[r2SCAN+rVV10//PBE0-D3(BJ)] gas-phase reaction CH2CHCHCCCH2 → CH2CHCCCCH2 + H: ΔHr(T = 298 K) = 344.2 kJ/mol
[ωB97M(2)//PBE0-D3(BJ)] the gas-phase reaction Ir(acac)3 + NH3 → Ir(NH2)(acac)2 + Hacac, acac: acetylacetonato (remark: not checked against measurements): 298 K reaction enthalpy = 145.6 kJ/mol
[PBE0-D3(BJ)] the gas-phase reaction BCl3 + HF → BFCl2 + HCl: 298 K reaction enthalpy = -54.4 kJ/mol, ΔS of reaction at T = 298 K and p = 1 bar = 11 J/(mol K)
[r2SCAN-D4//ωB97X-D3(BJ)] gas-phase reaction HfCpCl3 + SiF(OH)(OSiH3)2 → Hf(OSiF(OSiH3)2)CpCl2 + HCl, second reactant: a molecular model of a silanol beside a fluoride; surface modeled: silica (remark: not checked against measurements): ΔHr(T = 298 K) = -5.5 kJ/mol
[PBE0-D3(BJ)] gas-phase reaction VOCl3 + NH3 → VOCl2(NH2) + HCl (remark: not checked against measurements): 298 K reaction enthalpy = 27.1 kJ/mol, ΔS of reaction at T = 298 K and p = 1 bar = 2 J/(mol K)
[ωB97M(2)//PBE0-D3(BJ)] gas-phase reaction Si(NHtBu)4 → Si(NH2)(NHtBu)3 + Me2C=CH2 (remark: not checked against measurements): 298 K reaction enthalpy = 64.6 kJ/mol
[ωB97M(2)//PBE0-D3(BJ)] gas-phase reaction SiBr3I → SiBr2I + Br (remark: not checked against measurements): ΔHr(T = 298 K) = 363.3 kJ/mol
[CCSD(T)//PBE0-D3(BJ)] gas-phase reaction SeH(NHtBu) → Se + tBuNH2 (remark: not checked against measurements): 298 K reaction enthalpy = 113.4 kJ/mol
[PW6B95-D3(BJ)//ωB97X-D3(BJ)] oxidative addition CoCl2(g) + NH3(g) → CoH(NH2)Cl2(g) (remark: the same calculation in ωB97M-V missed its lab check on transition metals' reaction enthalpies; a species has a lower, rearranged form; a species is a high-lying doublet, not what would really form): ΔHr(T = 298 K) = 227.3 kJ/mol
[ωB97M-V//ωB97X-D3(BJ)] addition reaction MoO2Cl2 + Si2H6 → MoO(SiH3O)(SiH3)Cl2 in the gas phase (remark: not checked against measurements): ΔHr(T = 298 K) = -70.7 kJ/mol, ΔG_rxn (100 °C, 1 bar) = -13.3 kJ/mol, ΔG_rxn (200 °C, 1 bar) = 2.9 kJ/mol, ΔG_rxn (300 °C, 1 bar) = 19.1 kJ/mol, ΔG_rxn (400 °C, 1 bar) = 35.3 kJ/mol
[ωB97M-V//PBE0-D3(BJ)] gas-phase reaction Al(iPr-amd)(C2H5)2 → Al(iPr-amd)(C2H5) + C2H5, iPr-amd: N,N'-diisopropylacetamidinate (remark: not checked against measurements): ΔHr(T = 298 K) = 349.8 kJ/mol
[rev-vdW-DF2//PBE0-D3(BJ)] gas-phase reaction CH3CH(CH3)NC(CH3)NC(CH3)CH3 → CH3CHNC(CH3)NC(CH3)CH3 + CH3 (remark: not checked against measurements): ΔHr(T = 298 K) = 288.5 kJ/mol
[ωB97M-V//ωB97X-D3(BJ)] the gas-phase reaction Hf(CH3O)3Cp + SiF(OH)(OSiH3)2 → Hf(OSiF(OSiH3)2)(CH3O)3 + CpH, second reactant: a molecular model of a silanol beside a fluoride; surface modeled: silica (remark: not checked against measurements): ΔHr(T = 298 K) = -22.6 kJ/mol, ΔG_rxn (100 °C, 1 bar) = -4.7 kJ/mol, ΔG_rxn (200 °C, 1 bar) = -0.4 kJ/mol, ΔG_rxn (300 °C, 1 bar) = 4.0 kJ/mol, ΔG_rxn (400 °C, 1 bar) = 8.3 kJ/mol
[PW6B95-D3(BJ)//ωB97X-D3(BJ)] the gas-phase reaction HCl + cyclo[OSiH2OSiH2OSiH2] → HOSiH2OSiH2OSiH2Cl, second reactant: a molecular model of a siloxane ring of three Si; surface modeled: silica (remark: not checked against measurements): ΔHr(T = 298 K) = -6.5 kJ/mol
[ωB97M(2)//PBE0-D3(BJ)] gas-phase reaction CH3NC(CH3)NCH2 → CH3C(N)NCH2 + CH3 (remark: not checked against measurements): ΔHr(T = 298 K) = 321.7 kJ/mol
[PBE0-D3(BJ)] gas-phase reaction BiH2(NCO) → BiH + HNCO (remark: not checked against measurements; spin-orbit coupling is treated only roughly): 298 K reaction enthalpy = 22.1 kJ/mol, ΔS of reaction at T = 298 K and p = 1 bar = 123 J/(mol K)